Computed values

At the PBEsol on r²SCAN geometries level, a recoiling S atom in MoS2 (2H, bonded to 3 Mo, 150 atoms at 0 K, r2SCAN+rVV10 lattice, kick [-1 0.24 0.76 0.03], 38° off bond, 0.9 Å impact parameter with the S atom 3.0 Å ahead, one run after a 18.8 eV kick) (remark: not checked against measurements) shows an energy stored in the relaxed damage of 5.56 eV.
At the HSE06 on r²SCAN geometries level, a recoiling Al atom in AlN (P63mc) (wurtzite structure, bonded to 4 N, 192-atom cell at 0 K, kicked along [-0.52 1 -0.48 0.13], 41° from pointing at a bonded neighbour, on a line that passes 0.4 Å from the Al atom 3.1 Å ahead, one trajectory after a recoil of 61.6 eV) (remark: not checked against measurements) shows an energy stored in the relaxed damage of 11.56 eV.
At the HSE06 on r²SCAN geometries level, a recoiling F atom in AlF3 (176-atom α-AlF3 supercell at 0 K, knock-on atom bonded to 2 Al, direction [-0.81 -0.19 1 0.1], angle to nearest bond 79°, miss distance 0.8 Å at the F atom 3.3 Å ahead, single MD run after a 35.7 eV kick) (remark: not checked against measurements; may depend on the cell's size, as an interstitial ended nearer an image of its vacancy) shows an energy stored in the relaxed damage of 5.49 eV.